First-principles data

At the transition-state theory on r2SCAN+rVV10 level, the reaction [C2H6N]* + Ru(tmm)(CO)3 → [C2H6N]Ru(tmm)(CO)2* + CO (Ru(tmm)(CO)3 = tricarbonyl(trimethylenemethane)ruthenium) at a full inhibitor layer of (dimethylamino)trimethylsilane (bound by SiMe3(NMe2) → SiC3H9* + C2H6N*; 0.8 per nm²) on adsorbate-free amorphous HfO2 (lateral cell area 1.19 nm², under 10 Pa of gas) (remark: not checked against measurements; an unconfirmed saddle; one patch of a glass that a learned potential made; with estimated vibrations) shows a log10 of the net rate per site in s⁻¹ at 150 °C, ignoring competing reactions of -17.2, a log10 of the net rate per site in s⁻¹ at 250 °C, ignoring competing reactions of -14.1 and a log10 of the net rate per site in s⁻¹ at 350 °C, ignoring competing reactions of -11.9.

According to transition-state theory on r2SCAN+rVV10, the reaction Hf(NMe2)4 → Hf(NMe2)3* + NMe2* (Hf(NMe2)4 = tetrakis(dimethylamido)hafnium) at a full inhibitor layer of 1-hexene (bound by BuCHCH2 → C6H11* + ½ H2; 4.4 per nm²), less one molecule per cell, on clean Ru(0001) surface (lateral cell area 1.57 nm², under 10 Pa of gas) (remark: not checked against measurements; a structure isn't fully relaxed; from a constrained structure, not a true saddle; the final products' energy is unknown; the inhibitors move aside, over an unknown barrier; with estimated vibrations) has a log10 of the net rate per site in s⁻¹ at 150 °C, ignoring competing reactions of -23.4, a log10 of the net rate per site in s⁻¹ at 250 °C, ignoring competing reactions of -20.2 and a log10 of the net rate per site in s⁻¹ at 350 °C, ignoring competing reactions of -18.0.

According to transition-state theory on r2SCAN+rVV10, the reaction O-H* + MoO2Cl2 → O-MoO2Cl* + HCl at a full inhibitor layer of octylphosphonic acid (bound by OctPO3H2 → OctPO3H2*; 4.5 per nm²), less one molecule per cell, on non-crystalline Al2O3 with 7.2 surface OH groups per square nanometer (lateral cell area 1.11 nm², under 10 Pa of gas) (remark: not checked against measurements; from a constrained structure, not a true saddle; one patch of a glass that a learned potential made; the reference layer relaxed to a lower form; the slab has a lower form; the top may be a constrained point on the way into the layer; with estimated vibrations) has a log10 of the net rate per site in s⁻¹ at 250 °C, ignoring competing reactions of -2.8, a log10 of the net rate per site in s⁻¹ at 400 °C, ignoring competing reactions of -2.3 and a log10 of the net rate per site in s⁻¹ at 550 °C, ignoring competing reactions of -1.9.

At the transition-state theory on optB88-vdW//r2SCAN+rVV10 level, the reaction Ru(tmm)(CO)3 → Ru(tmm)(CO)2* + CO* (Ru(tmm)(CO)3 = tricarbonyl(trimethylenemethane)ruthenium) at a full inhibitor layer of butyl(dimethylamino)dimethylsilane (bound by SiMe2(nBu)(NMe2) → SiC8H20N* + ½ H2; 1.3 per nm²), less one molecule per cell, on clean Cu(111) surface (lateral cell area 1.48 nm², under 10 Pa of gas) (remark: not checked against measurements; the product can fall back, so it assumes a further step that takes 1 s; with estimated vibrations) shows a log10 of the net rate per site in s⁻¹ at 150 °C, ignoring competing reactions of 0.4, a log10 of the net rate per site in s⁻¹ at 250 °C, ignoring competing reactions of -1.8 and a log10 of the net rate per site in s⁻¹ at 350 °C, ignoring competing reactions of -3.6.

According to transition-state theory on optB88-vdW//r2SCAN+rVV10, the reaction Mo(cht)(CO)2* + H2 → Mo(cht)(CO)2(H2) (which leaves the surface) on AlN(0001), with NH2 on three in four of the top Al atoms and NH3 on the rest, carrying the product of Mo(cht)(CO)3 → Mo(cht)(CO)2* + CO (lateral cell area 1.00 nm², under 10 Pa of gas) (remark: not checked against measurements; a higher saddle may lie on the way; an unconfirmed saddle; the polar slab has an unscreened field) has a log10 of the net rate per site in s⁻¹ at 150 °C, ignoring competing reactions of -3.2, a log10 of the net rate per site in s⁻¹ at 250 °C, ignoring competing reactions of -1.8, a log10 of the net rate per site in s⁻¹ at 350 °C, ignoring competing reactions of -0.8 and a log10 of the net rate per site in s⁻¹ at 450 °C, ignoring competing reactions of -0.1.

According to transition-state theory on r2SCAN+rVV10, the reaction N-H* + Ru(EtCp)2 → N-Ru(EtCp)* + EtCpH (Ru(EtCp)2 = bis(ethylcyclopentadienyl)ruthenium) at a full inhibitor layer of octylphosphonic acid (bound by OctPO3H2 + NH2* → PC8H18O3* + NH3; 4.3 per nm²), less one molecule per cell, on amorphous Si3N4 with 4.3 NH2 and 4.3 NH per 100 Å² of surface (lateral cell area 1.16 nm², under 10 Pa of gas) (remark: not checked against measurements; from a constrained structure, not a true saddle; its edge-sharing tetrahedra may be unusually reactive; one patch of a glass that a learned potential made; the final products' energy is unknown; the reference layer relaxed to a lower form; the slab has a lower form; with estimated vibrations) has a log10 of the net rate per site in s⁻¹ at 150 °C, ignoring competing reactions of -75.1, a log10 of the net rate per site in s⁻¹ at 250 °C, ignoring competing reactions of -61.0 and a log10 of the net rate per site in s⁻¹ at 350 °C, ignoring competing reactions of -51.4.

According to transition-state theory on rev-vdW-DF2//r2SCAN+rVV10, the reaction [I]* + Ru(EtCp)2 → EtCp* + [I]Ru(EtCp)* (Ru(EtCp)2 = bis(ethylcyclopentadienyl)ruthenium) at a full inhibitor layer of iodoethane (bound by EtI → C2H5* + I*; 1.7 per nm²), less one molecule per cell, on bare TiN(100) (1.78 nm² cell, gas at 10 Pa) (remark: not checked against measurements; the product can fall back, so it assumes a further step that takes 1 s; with estimated vibrations) has a log10 of the net rate per site in s⁻¹ at 150 °C, ignoring competing reactions of -12.8, a log10 of the net rate per site in s⁻¹ at 250 °C, ignoring competing reactions of -12.5 and a log10 of the net rate per site in s⁻¹ at 350 °C, ignoring competing reactions of -12.7.

According to transition-state theory on rev-vdW-DF2//r2SCAN+rVV10, the reaction [C2H3O2]* + MoCl5 → Cl* + [C2H3O2]MoCl4* at a full inhibitor layer of acetic acid (bound by AcOH + OH* → C2H3O2* + H2O; 3.9 per nm²) on non-crystalline Ta2O5 with 4.7 surface OH groups per square nanometer (lateral cell area 1.27 nm², under 10 Pa of gas) (remark: not checked against measurements; from a constrained structure, not a true saddle; in the adsorbed product the ligand only bridges to the surface; one patch of a glass that a learned potential made; other bonds change too; the product can fall back, so it assumes a further step that takes 1 s; the slab has a lower form; with estimated vibrations) has a log10 of the net rate per site in s⁻¹ at 250 °C, ignoring competing reactions of -1.7.

According to transition-state theory on rev-vdW-DF2//r2SCAN+rVV10, the reaction Hf(NMe2)4 → C8H23HfN4* + H* (by C-H scission; Hf(NMe2)4 = tetrakis(dimethylamido)hafnium) at a full inhibitor layer of pinacolborane (bound by HBpin → BC6H12O2* + ½ H2; 2.7 per nm²), less one molecule per cell, on clean W(110) surface (lateral cell area 1.48 nm², under 10 Pa of gas) (remark: not checked against measurements; assumes that the H is carried off; other bonds change too; with estimated vibrations) has a log10 of the net rate per site in s⁻¹ at 150 °C, ignoring competing reactions of -2.2, a log10 of the net rate per site in s⁻¹ at 250 °C, ignoring competing reactions of -3.1 and a log10 of the net rate per site in s⁻¹ at 350 °C, ignoring competing reactions of -3.6.

According to transition-state theory on ωB97M-V//r2SCAN+rVV10, the reaction [C5H7O2]* + Zr(NMe2)4 → NMe2* + [C5H7O2]Zr(NMe2)3* (Zr(NMe2)4 = tetrakis(dimethylamido)zirconium) at a full inhibitor layer of acetylacetone (enol) (bound by Hacac + OH* → C5H7O2* + H2O; 3.0 per nm²) on m-ZrO2(-111) hydroxylated with 4.5 bridging OH nm⁻² (lateral cell area 1.33 nm², under 10 Pa of gas) (remark: not checked against measurements; a higher saddle may lie on the way; an unconfirmed saddle; other bonds change too; the product can fall back, so it assumes a further step that takes 1 s; with estimated vibrations) has a log10 of the net rate per site in s⁻¹ at 150 °C, ignoring competing reactions of -40.6, a log10 of the net rate per site in s⁻¹ at 250 °C, ignoring competing reactions of -36.9 and a log10 of the net rate per site in s⁻¹ at 350 °C, ignoring competing reactions of -34.4.

According to transition-state theory on rev-vdW-DF2//r2SCAN+rVV10, the reaction O-H* + MoCl5 → O-MoCl4* + HCl at a full inhibitor layer of aniline (bound by aniline + OH* → C6H6N* + H2O; 3.3 per nm²) on hydroxylated hexagonal La2O3(0001) (10.0 OH/nm²) (lateral cell area 1.20 nm², under 10 Pa of gas) (remark: not checked against measurements; a surface atom is drawn up, over an unknown barrier; from a constrained structure, not a true saddle; other bonds change too; the adsorbed precursor is ionized, so this holds only at about one per cell; the reference layer relaxed to a lower form; the slab has a lower form; the surface has many forms, and lower ones may exist; the true top may be higher; with estimated vibrations) has a log10 of the net rate per site in s⁻¹ at 250 °C, ignoring competing reactions of -5.9, a log10 of the net rate per site in s⁻¹ at 400 °C, ignoring competing reactions of -4.9 and a log10 of the net rate per site in s⁻¹ at 550 °C, ignoring competing reactions of -4.3.

At the transition-state theory on rev-vdW-DF2//r2SCAN+rVV10 level, the reaction C4H7O2* + H2 → nPrCOOH + H* at a full inhibitor layer of butanoic acid (bound by nPrCOOH + OH* → C4H7O2* + H2O; 0.7 per nm²) on SiOCH model surface of methylated a-SiO2 (2.8 Si-CH3/nm², 1.4 OH/nm²) (lateral cell area 1.45 nm², under 10 Pa of gas) (remark: r2SCAN+rVV10 missed its lab check on layers' densities and losses; one patch of a glass that a learned potential made; the slab may have a lower form) shows a log10 of the net rate per site in s⁻¹ at 150 °C, ignoring competing reactions of -14.9, a log10 of the net rate per site in s⁻¹ at 250 °C, ignoring competing reactions of -11.6, a log10 of the net rate per site in s⁻¹ at 350 °C, ignoring competing reactions of -9.4 and a log10 of the net rate per site in s⁻¹ at 450 °C, ignoring competing reactions of -7.8.